DFT results

Compound & Space group & System & Functional & Defect formation energy [eV] \\
\hline
ordered Hf$_{0.75}$Zr$_{0.25}$O$_2$ & Amm2 & neutral O-site vacancy (site 2 of 6), supercell size: 24 atoms, reference: pure elements & SevenNet-l3i5 (machine-learned potential) & 6.1 \\